Simulation summary

Q: What does PBEsol give for BaMgO2 (space group P4/nmm)?
A: The average volume per atom is 15 Å³/atom.

Q: What does r2SCAN give for Hf₃Mo₂C₂N₃ (space group R3m) (at 2.5 GPa)?
A: The average volume per atom is 11 Å³/atom.

Q: What does PBEsol give for KTlBr₂ (space group R3̄m)?
A: The average volume per atom is 35 Å³/atom.

Task: estimate the SOGGA result for Pb₅SnSe₃S₃ (space group P4/mmm).
Answer: average volume per atom 26 Å³/atom